Computed values

When Pd5Ag3 (Cmmm) (-0.8% uniaxial strain along [010]) is calculated with HISS, the calculated band gap is 0.00 eV.
We ran DSH+SOC on ordered CuGaS0.5Te1.5 (C2, No. 5) (+2% biaxial strain in the (001) plane) and found that its calculated band gap is 1.45 eV.
When MgGeP2 (P-4m2, No. 115) is calculated with vdW-DF-cx, the calculated band gap is 0.24 eV. In experiments on MgGeP2 (sphalerite, F-43m), the band gap is 2.0 eV.
When ZnIn6SiN8 (P-42m, No. 111) is calculated with mTASK, the calculated band gap is 0.62 eV.
We ran BEEF-vdW on ordered CaSe0.25S0.5Te0.25 (Pmmm, No. 47) and found that its calculated band gap is 2.07 eV.
We ran r²SCAN+D3(BJ) on ordered AlP0.8As0.2 (Imm2, No. 44) (at 2 GPa) and found that its calculated band gap is 1.72 eV.
We ran HSE06 on YScO3 (Imma, No. 74) and found that its calculated band gap is 5.22 eV. Experiment gives YScO3 (phase not stated) a band gap of 5.8 eV (film, co-sputtered on Ge).
When Li2InAlSe4 (I-4) is calculated with EV93, the calculated band gap is 2.82 eV.
When BaO3 (Aea2) is calculated with HLE16, the calculated band gap is 3.42 eV.
When Ba2SrWO6 (Fm-3m) (on the lattice of Ba2SrSeO6) is calculated with DD-r²SCANH, the calculated band gap is 5.35 eV.
When Cd5ZnTe4Se2 (Cm, No. 8) is calculated with HSE06, the calculated band gap is 1.36 eV.
When Si3C (P3m1) (at 12 GPa) is calculated with PBEsol, the calculated band gap is 0.00 eV.
We ran HSE06 on zinc-blende BP (F-43m, No. 216) (+3% shear strain between [001] and [110]) and found that its calculated band gap is 1.84 eV. When unstrained BP (adamantine, F-43m) is measured, the band gap is 2.0 eV (300 K).
We ran CAM-B3LYP on BaSr2MgSi2O8 (P-3m1) and found that its calculated band gap is 9.93 eV.
We ran DD-RSH-CAM on ordered BeMgSe0.5Te1.5 (P-4m2, No. 115) (on the lattice of Be2Mg2STe3) and found that its calculated band gap is 3.13 eV.
We ran PBEsol on ordered MgS0.25Se0.75 (Pm-3m, No. 221) (at 9 GPa) and found that its calculated band gap is 2.07 eV.